{"formula": "amorphous Si3N4 with 4.3 NH2 and 4.3 NH per nm²", "case": "reaction Ru(tmm)(CO)3 → Ru(tmm)(CO)2* + CO (Ru(tmm)(CO)3 = tricarbonyl(trimethylenemethane)ruthenium) at a full inhibitor layer of butanal (bound by butanal → C4H8O*; 0.9 per nm²), 1.16 nm² cell", "xc": "r2SCAN+rVV10", "remark": "an unconfirmed saddle; one patch of a glass that a learned potential made; the slab has a lower form", "d_TS(Ru–N), reacting atoms [Å]": 2.97, "d_TS(Ru–C), reacting atoms [Å]": 2.64}